Calculated properties

- BaSr2Zn in P4/mmm: MACE-MPA-0 (machine-learned potential) lowest optical phonon at the zone centre (negative if imaginary) 42.12 cm⁻¹
- Cr3Pd2 in I4/mmm: GGA-PBEsol lowest optical phonon at the zone centre (negative if imaginary) 98.76 cm⁻¹
- RbCaCO3F in P-6m2: GGA-PBEsol lowest optical phonon at the zone centre (negative if imaginary) 32.89 cm⁻¹
- Cd5S3SeTe in Imm2: MACE-MPA-0+D3(BJ) (machine-learned potential) lowest optical phonon at the zone centre (negative if imaginary) 24.87 cm⁻¹
- CrIr2Rh in Ama2: PET-OMat-S (machine-learned potential) lowest optical phonon at the zone centre (negative if imaginary) 89.74 cm⁻¹
- Sn4GeSe5 in I4: r2SCAN meta-GGA lowest optical phonon at the zone centre (negative if imaginary) -42.44 cm⁻¹
- ScHfRuCo in P4mm: GGA-PBEsol lowest optical phonon at the zone centre (negative if imaginary) 109.0 cm⁻¹
- CaAg2GeS4 in I222: GGA-PBEsol lowest optical phonon at the zone centre (negative if imaginary) 46.57 cm⁻¹